First-principles data

HSE gives neutral Mo on the Hf site in HfMoSb in I4/mmm, No. 139 (30-atom cell, from the pure elements) (remark: doubtful: it includes the strain energy of another functional's geometry) a defect formation energy of 2.39 eV.